Calculated properties

formula; space group; case; theory; result
HgZnTe2; P-4m2; -; r2SCAN+rVV10; c_V(298 K) 0.186 J/g·K
rhombohedral Ni₃Mg₅O₈; R3̄m, no. 166; at 300 kelvin; r2SCAN+U; "lattice thermal conductivity along the a axis 24 W/mK; lattice thermal conductivity along the b axis 24 W/mK; lattice part of the thermal conductivity along c 23 W/mK"
tetragonal lithium yttrium borohydride; P4̄2m, no. 111; conduction electrons; HSE06 + SOC; "(S²σ/τ)_max at T = 300 K 11 ×10¹⁰ W/(m K² s); (S²σ/τ)_max at T = 600 K 22 ×10¹⁰ W/(m K² s); (S²σ/τ)_max at T = 900 K 31 ×10¹⁰ W/(m K² s)"
trigonal W₃Se₂S₄; P3m1, no. 156; -; HSE06 + SOC; "thermoelectric power of the undoped crystal parallel to the a axis at 600 K -265 μV/K; thermoelectric power of the undoped crystal parallel to the a axis at 900 K -212 μV/K"